First-principles data

| Compound | Symmetry | System | Theory | Electron effective mass m* [m₀] |
|---|---|---|---|---|
| Fr2MgSe2 | Ibam | - | MS-PBEl | 0.25 |
| CaSb2F12 | C2 | two-dimensional structure, 2L | rVV10 | 0.94 |
| Hf4PtS10 | C2/m | two-dimensional structure, layer count 1 | vdW-DF-C09 | 0.65 |
| TiSnPtS6 | Cm | two-dimensional structure, layer count 1 | r2SCAN+rVV10 | 0.62 |
| Hf2Ti4SiGeO16 | Immm | - | LDA+U | 1.22 |
| InSiS3 | C2/m | two-dimensional structure, layer count 1 | r2SCAN+rVV10 | 0.52 |
| Be4ZnCd3S2Te6 | Fmm2 | - | r2SCAN meta-GGA | 0.22 |
| Sb2S3 | P-1 | two-dimensional structure, layer count 1 | rVV10 | 0.54 |
| SrPbSe2 | P4/mmm | - | BLYP | 0.16 |
| SbPS4 | C2221 | - | SCAN | 0.66 |
| SrI2 | R-3m | - | mBEEF | 0.72 |
| Sr2CdTeO6 | C2/m | - | DFT (PBEsol) | 0.38 |